Computed values

[GGA-PBEsol] interstitial C in a bcc Mo Σ27 (1 -4 1)/(-11 -4 5) asymmetric GB with 35.4° misorientation, site ranked 57 of 67 from the most stable by a learned potential, 0.79 solute atoms per nm² (remark: not checked against measurements): solute energy relative to that at its most favourable site in bulk Mo (negative values indicate a segregation tendency) = -0.40 eV